## clean 2×1-reconstructed Si(001) surface, band of the antisymmetric stretch of H bonded to two Si (one mode per cell) at the reacting site after the step Si2H6(g) → Si2H5* + H* (at the two atoms of one dimer (bare Si and bare Ge)), 2.4 nm² cell
rev-vdW-DF2 results
remark: the product may have lower forms
harmonic frequency: 1734 cm^-1

## m-zirconia, pair made of Y replacing Zr and interstitial H, charge 0, C1 symmetry, local vibrational mode: the 2nd highest of 2, a bend or wag of H across its bond to O
r²SCAN results
harmonic vibrational frequency: 883 cm^-1
harmonic wavenumber after ¹⁶O → ¹⁸O isotopic substitution of one oxygen atom 0.97 Å from the defect's hydrogen: 880 cm^-1

## bare β-Si3N4(0001), band of the symmetric Si-N stretch of N bonded to Hf and two Si (mixed with the skeletal bend at Si bonded to Cl, Hf and three N; one mode per cell) at the reacting site after the step HfCl4 → HfCl3* + Cl*, 1.5 nm² cell
rev-vdW-DF2 results
remark: such values missed their lab check in r2SCAN+rVV10; the product may have lower forms; less sure, as it couples to atoms that were held
harmonic frequency: 793 cm^-1

## (0001)-oriented α-Al₂O₃ with a hydroxylated surface (15.3 bridging OH sites/nm²), band of the bend of CH bonded to two C and Hf (the 7th highest in wavenumber of 8 such; one mode per cell) at the reacting site after the step O-H* + Hf(MeCp)2Me(OMe) → O-Hf(MeCp)2(OMe)* + CH4, 1.4 nm² cell
r2SCAN+rVV10 results
remark: such values missed their lab check in r2SCAN+rVV10; the product may have lower forms
harmonic frequency: 831 cm^-1
ν̃_harm with H replaced by ²H: 644 cm^-1

## zinc-blende Si₀.₅Ge₀.₅, pair made of interstitial H and interstitial O, an ordered alloy, charge +1, C1 symmetry, local vibrational mode: the 2nd highest of 5 found about its light atoms, a bend or wag of H across its bond to O
HSE06 at r2SCAN's lattice results
remark: further local modes may be missing
harmonic vibrational frequency (64-site supercell, single k-point): 1135 cm^-1

## gaseous BBr3⁻, doublet, anion of: boron tribromide
ωB97X-D3(BJ) results
harmonic frequency 1 of 6 (lowest to highest): 130 cm^-1
harmonic frequency 2 of 6 (lowest to highest): 131 cm^-1
harmonic frequency 3 of 6 (lowest to highest): 200 cm^-1
harmonic frequency 4 of 6 (lowest to highest): 418 cm^-1
harmonic frequency 5 of 6 (lowest to highest): 633 cm^-1
harmonic frequency 6 of 6 (lowest to highest): 633 cm^-1

## 2H-tungsten diselenide, pair made of a vacancy on the Se sublattice and interstitial H, 2H polytype, at the measured lattice, charge +1, C3v symmetry, local vibrational mode: the 2nd highest of 2, 2-fold degenerate
r²SCAN results
harmonic vibrational frequency: 815 cm^-1
harmonic mode frequency computed with fewer finite displacements for comparison across exchange-correlation functionals: 821 cm^-1
harmonic frequency with the defect's H replaced by D: 577 cm^-1

## hafnon (hafnium silicate), pair made of a vacancy on the Hf sublattice and interstitial H, charge -1, C1 symmetry, local vibrational mode: the 3rd highest of 3 found about its light atoms, in a phonon gap
PBEsol at r2SCAN's lattice results
remark: its lab check passed, but had no case like this; further local modes may be missing; may lie within the host's longitudinal optical band
harmonic vibrational frequency: 703 cm^-1

## gaseous AlClBr, name: bromochloroaluminium
ωB97X-D3(BJ) results
harmonic frequency 1 of 3 (lowest to highest): 125 cm^-1
harmonic frequency 2 of 3 (lowest to highest): 396 cm^-1
harmonic frequency 3 of 3 (lowest to highest): 551 cm^-1

## otherwise H-covered 3C-SiC(001)-2×1, band of the bend of SiH bonded to two C and Si (the higher in wavenumber of 2 such; one mode per cell) at the reacting site after the step C2H2(g) → C2H2* (at the two atoms of one dimer (bare Si and bare Si)), 1.5 nm² cell
r2SCAN+rVV10 results
remark: the product may have lower forms; less sure, as it couples to atoms that were held
harmonic frequency: 757 cm^-1
ν̃_harm with H replaced by ²H: 564 cm^-1

## one-third dissociated H₂S monolayer on zinc-blende ZnS(110) (one molecule per surface Zn, fragments SH and H), band of the bend of SH bonded to three Zn (mixed with the rock of SH2 bonded to Zn; bend of SH bonded to Zn; 5 modes per cell), 1.2 nm² cell
rev-vdW-DF2 results
mean harmonic wavenumber weighted by IR intensity: 574 cm^-1

## A-type lanthanum oxide, pair made of Zr replacing La and an O interstitial, charge -1, C3 but nearly C3v symmetry, local vibrational mode: the highest of 2, an asymmetric Zr-O-O stretch
HSE06 at r2SCAN's lattice results
remark: its lab check passed, but had no case like this
harmonic vibrational frequency: 747 cm^-1

## amorphous SiO₂ with 4.1 OH/nm², band of the wag of CH2 bonded to C and N (mixed with the umbrella of CH3 bonded to C; 2 modes per cell) at the reacting site before the step O-H* + O-Hf(NEtMe)3* → (O)2Hf(NEtMe)2* + HNEtMe (earlier: Hf(NEtMe)4 binds at O-H and loses NEtMe as HNEtMe), 1.5 nm² cell
rev-vdW-DF2 results
remark: such values missed their lab check in r2SCAN+rVV10; one small patch, and a learned potential made the glass
mean harmonic wavenumber weighted by IR intensity: 1335 cm^-1

## monoclinic hafnium oxide, pair made of Mg replacing Hf and Si replacing Hf, charge -2, C1 symmetry, local vibrational mode: the 2nd highest of 2, mainly a stretch of O-Si
PBEsol at r2SCAN's lattice results
remark: its lab check passed, but had no case like this; may lie within the host's longitudinal optical band
harmonic vibrational frequency: 833 cm^-1

## otherwise hydrogen-terminated Ge(110) surface, band of the rock of SiH3 bonded to Ge (2 modes per cell) at the reacting site after the step SiH4(g) → SiH3* + H* (at two bonded surface atoms (bare Ge and bare Ge)), 1.4 nm² cell
r2SCAN+rVV10 results
remark: the product may have lower forms
mean harmonic wavenumber weighted by IR intensity: 504 cm^-1
ν̃_harm with H replaced by ²H: 375 cm^-1

## gaseous PH3, name: phosphine
ωB97X-D3(BJ) results
harmonic frequency 1 of 6 (lowest to highest): 1024 cm^-1
harmonic frequency 2 of 6 (lowest to highest): 1156 cm^-1
harmonic frequency 3 of 6 (lowest to highest): 1156 cm^-1
harmonic frequency 4 of 6 (lowest to highest): 2450 cm^-1
harmonic frequency 5 of 6 (lowest to highest): 2457 cm^-1
harmonic frequency 6 of 6 (lowest to highest): 2458 cm^-1

## gaseous CoCl2, name: cobalt dichloride
ωB97X-D3(BJ) results
harmonic frequency 1 of 4 (lowest to highest): 76 cm^-1
harmonic frequency 2 of 4 (lowest to highest): 79 cm^-1
harmonic frequency 3 of 4 (lowest to highest): 356 cm^-1
harmonic frequency 4 of 4 (lowest to highest): 512 cm^-1

## HfZrO4 (Pc), Al on Hf's site next to interstitial H, polar orthorhombic phase, Hf and Zr in alternate (001) planes, charge -2, C1 symmetry, local vibrational mode: the highest of 3
RPBE at r2SCAN's lattice results
harmonic vibrational frequency (96-site supercell, single k-point): 1529 cm^-1

## AlN(10-10), with one NH2 on each top Al and one H on each top N, band of the bend of NH bonded to three Al (the 3rd highest in wavenumber of 4 such; one mode per cell) at the reacting site after the step N-H* + SiMe3(NMe2) → N-SiMe3* + HNMe2, 0.9 nm² cell
rev-vdW-DF2 results
remark: the product may have lower forms
harmonic frequency: 920 cm^-1

## gaseous GeOF2, name: difluorooxogermanium
ωB97X-D3(BJ) results
harmonic frequency 1 of 6 (lowest to highest): 232 cm^-1
harmonic frequency 2 of 6 (lowest to highest): 234 cm^-1
harmonic frequency 3 of 6 (lowest to highest): 266 cm^-1
harmonic frequency 4 of 6 (lowest to highest): 745 cm^-1
harmonic frequency 5 of 6 (lowest to highest): 760 cm^-1
harmonic frequency 6 of 6 (lowest to highest): 1032 cm^-1

## bare (0001)-oriented Ru, band of the antisymmetric C-H stretch of CH3 bonded to C (2 modes per cell) at the reacting site after the step EtSH → SEt* + H* (EtSH dissociates at a bond to H), 1.0 nm² cell
rev-vdW-DF2 results
remark: such values missed their lab check in r2SCAN+rVV10; the product may have lower forms
mean harmonic wavenumber weighted by IR intensity: 3005 cm^-1

## C (carbon) (Fd3̄m), pair made of a C interstitial and interstitial H, charge -1, Cs symmetry, local vibrational mode: the 3rd highest of 7 found about its light atoms, a bend or wag of H across its bond to C
RPBE at r2SCAN's lattice results
harmonic vibrational frequency: 1760 cm^-1

## bare (110)-oriented Mo, band of the rock of CH2 bonded to C and S (mixed with the rock of CH3 bonded to C; one mode per cell) at the reacting site after the step EtSH → SEt* + H* (EtSH dissociates at a bond to H), 1.1 nm² cell
PBEsol results
remark: such values missed their lab check in r2SCAN+rVV10; the product may have lower forms
harmonic frequency: 728 cm^-1

## α-gallium nitride, pair made of Si replacing Ga and interstitial H, charge 0, Cs symmetry, local vibrational mode: the 4th highest of 11
r²SCAN results
remark: may lie within the host's longitudinal optical band
harmonic vibrational frequency: 764 cm^-1
harmonic vibrational frequency with silicon-30 substituted for the defect's silicon-28 atom: 759 cm^-1
harmonic frequency ω with nitrogen-15 substituted for one nitrogen-14 atom at a distance of 1.82 Å from the defect's silicon: 758 cm^-1

## zinc-blende GaAs (F-43m), As on Ga's site next to Be on Ga's site, charge -1, Cs symmetry, local vibrational mode: the 2nd highest of 3
HSE06 at r2SCAN's lattice results
harmonic vibrational frequency (64-site supercell, single k-point): 500 cm^-1

## bixbyite In2O3 (Ia-3), F on O's site next to N on O's site, charge 0, C1 symmetry, local vibrational mode: the only one
r²SCAN results
remark: its lab check passed, but had no case like this
harmonic vibrational frequency: 675 cm^-1
harmonic wavenumber after ¹⁴N → ¹⁵N isotopic substitution at the defect N atom: 657 cm^-1

## 2H-tungsten disulfide (P6₃/mmc), interstitial H, 2H polytype, at the measured lattice, charge +1, D3h symmetry, local vibrational mode: the highest of 3, 2-fold degenerate
HSE06 results
harmonic vibrational frequency: 1605 cm^-1

## B4 zinc oxide, interstitial N, charge 0, Cs symmetry, local vibrational mode: the 2nd highest of 3, an asymmetric Zn-N-Zn stretch
r²SCAN results
remark: its lab check passed, but had no case like this
harmonic vibrational frequency: 684 cm^-1
harmonic wavenumber after ¹⁴N → ¹⁵N isotopic substitution at the defect N atom: 664 cm^-1